First-principles data

formula; space group; case; functional; remark; result
Cs3RbAu2P2; Pm; under biaxial strain of +3% in the (001) plane; r²SCAN; doubtful; "average high-frequency dielectric constant 6.129; polarization-averaged long-wavelength refractive index 2.476"
MgCN2 (magnesium cyanamide); R-3m; uniaxial strain ε = -1% along [0001]; CHGNet 0.3.0 (machine-learned potential); -; average volume per atom 11.3 Å^3/atom
CdSnBiSb; Cm; -; GAM; -; density of states N(E) averaged over approximately E_F ± 0.4 eV 0.414 states/eV per atom
MnPt5; Cmmm; +2% (010) biaxial strain, out-of-plane dimension fixed; r²SCAN; -; lowest optical phonon frequency at Γ (imaginary shown as negative) 85.61 cm^-1